DFT results

NaClF [I4/mmm], +0.8% biaxial strain in the (110) plane by r²SCAN → electron effective mass 1.12 m_e
Y4Au3Sb [I4/mmm] by HSE12s → density of electronic states g(E) within roughly 0.2 eV on either side of the Fermi level 0.549 states/eV per atom
layered perovskite Sr2Nb2O7 [Cmc21] by TM → theoretical minimum direct energy gap 3.002 eV; vs experiment: band gap = 3.9 eV (layered perovskite)
HfFeH [Pmma] by GGA-PBEsol → net magnetic moment μ 0.3 μB/atom
RuAs4 [C2221] by DFT-LDA → E_form -0.2 eV atom⁻¹
Mg6Rh8ZnCd [Cmmm] by GGA-PBEsol → density of electronic states g(E) within roughly 0.4 eV on either side of the Fermi level 0.866 states/eV per atom
TaW2 [Fd-3m] by HSE → density of electronic states g(E) within roughly 0.2 eV on either side of the Fermi level 0.531 states/eV per atom, G_VRH 105.8 GPa, Hill-averaged Young's modulus 281.8 GPa, C11 385.5 GPa, C12 225.6 GPa, C44 127.6 GPa
MgTi2TaO6 [R3], +0.8% biaxial strain in the (0001) plane by r²SCAN → V/N 11 Å^3/atom